orthorhombic InBi<sub>2</sub>AgSe<sub>5</sub> [Cmc2<sub>1</sub>] by r²SCAN+rVV10 shifted to the HSE06 gap -> computed absorption onset relative to the band gap 0.46 eV, direct optical absorption onset E<sub>onset</sub> at 10 μm⁻¹ 2.31 eV, 589 nm absorption coefficient due to k-conserving transitions 3.5 per μm, ideal solar cell efficiency η (thickness L = 0.5 μm, direct absorption) 21.3 %
LaAuS2 [Pbcm] by r²SCAN shifted to the HSE06 gap -> computed absorption onset relative to the band gap 0.25 eV, direct optical absorption onset E<sub>onset</sub> at 10 μm⁻¹ 2.99 eV, 589 nm absorption coefficient due to k-conserving transitions 0.00 per μm, ideal solar cell efficiency η (thickness L = 0.5 μm, direct absorption) 13.9 %
triclinic ZnCoO<sub>5</sub>P [P-1] by r²SCAN+U shifted to the HSE06 gap -> computed absorption onset relative to the band gap 0.10 eV, direct optical absorption onset E<sub>onset</sub> at 10 μm⁻¹ 2.90 eV, 589 nm absorption coefficient due to k-conserving transitions 0.00 per μm, ideal solar cell efficiency η (thickness L = 0.5 μm, direct absorption) 7.6 %
rhombohedral Cd<sub>3</sub>Ag<sub>2</sub>P<sub>10</sub> [R3m] by r²SCAN shifted to the HSE06 gap -> computed absorption onset relative to the band gap 0.18 eV, direct optical absorption onset E<sub>onset</sub> at 10 μm⁻¹ 2.21 eV, 589 nm absorption coefficient due to k-conserving transitions 6.6 per μm, ideal solar cell efficiency η (thickness L = 0.5 μm, direct absorption) 24.7 %
Tl2US4 [Pbam] by r²SCAN+rVV10 shifted to the HSE06 gap -> computed absorption onset relative to the band gap 0.30 eV, direct optical absorption onset E<sub>onset</sub> at 10 μm⁻¹ 2.12 eV, 589 nm absorption coefficient due to k-conserving transitions 8.6 per μm, ideal solar cell efficiency η (thickness L = 0.5 μm, direct absorption) 25.4 %
monoclinic Tm<sub>2</sub>NdRb<sub>3</sub>Te<sub>6</sub> [C2/m] by r²SCAN+rVV10 shifted to the HSE06 gap (remark: 4f levels left out) -> computed absorption onset relative to the band gap 0.90 eV, direct optical absorption onset E<sub>onset</sub> at 10 μm⁻¹ 2.94 eV, 589 nm absorption coefficient due to k-conserving transitions 0.00 per μm, ideal solar cell efficiency η (thickness L = 0.5 μm, direct absorption) 4.4 %
triclinic MnCu<sub>2</sub>AsO<sub>6</sub> [P1] by r²SCAN+U shifted to the HSE06 gap -> computed absorption onset relative to the band gap 0.24 eV, direct optical absorption onset E<sub>onset</sub> at 10 μm⁻¹ 1.34 eV, 589 nm absorption coefficient due to k-conserving transitions 31 per μm, ideal solar cell efficiency η (thickness L = 0.5 μm, direct absorption) 24.5 %
monoclinic Tb<sub>4</sub>N<sub>2</sub>Se<sub>3</sub> [C2/m] by r²SCAN shifted to the HSE06 gap (remark: 4f levels left out) -> computed absorption onset relative to the band gap 0.73 eV, direct optical absorption onset E<sub>onset</sub> at 10 μm⁻¹ 3.47 eV, 589 nm absorption coefficient due to k-conserving transitions 0.00 per μm, ideal solar cell efficiency η (thickness L = 0.5 μm, direct absorption) 7.5 %
CaScGaS4 [Imma] by r²SCAN shifted to the HSE06 gap -> computed absorption onset relative to the band gap 1.53 eV, direct optical absorption onset E<sub>onset</sub> at 10 μm⁻¹ 3.38 eV, 589 nm absorption coefficient due to k-conserving transitions 0.54 per μm, ideal solar cell efficiency η (thickness L = 0.5 μm, direct absorption) 15.9 %
monoclinic C<sub>14</sub>H<sub>10</sub>Br<sub>2</sub>Cu<sub>2</sub>N<sub>4</sub> [P2<sub>1</sub>/c] by r²SCAN+rVV10 shifted to the HSE06 gap -> computed absorption onset relative to the band gap 0.17 eV, direct optical absorption onset E<sub>onset</sub> at 10 μm⁻¹ 2.00 eV, 589 nm absorption coefficient due to k-conserving transitions 19 per μm, ideal solar cell efficiency η (thickness L = 0.5 μm, direct absorption) 22.2 %
monoclinic ZrRb<sub>2</sub>Te<sub>3</sub> [P2<sub>1</sub>/c] by r²SCAN+rVV10 shifted to the HSE06 gap -> computed absorption onset relative to the band gap 0.04 eV, direct optical absorption onset E<sub>onset</sub> at 10 μm⁻¹ 0.87 eV, 589 nm absorption coefficient due to k-conserving transitions 6.2 per μm, ideal solar cell efficiency η (thickness L = 0.5 μm, direct absorption) 24.0 %
tetragonal RuPb<sub>2</sub>O<sub>5</sub> [I4mm] by r²SCAN+rVV10 shifted to the HSE06 gap -> computed absorption onset relative to the band gap 0.06 eV, direct optical absorption onset E<sub>onset</sub> at 10 μm⁻¹ 2.38 eV, 589 nm absorption coefficient due to k-conserving transitions 0.00 per μm, ideal solar cell efficiency η (thickness L = 0.5 μm, direct absorption) 15.1 %